Calculated properties

Within r2SCAN meta-GGA, Ru2AgGe (Amm2) (remark: the magnetic order is undecided) is found to have a largest atomic magnetic moment of 0.21 μ_B, a μ_0M_s of 0.00 T, an abs(P(EF)) of 2 % and a FM stabilisation energy against the most favourable competing order of 2 meV per magnetic atom.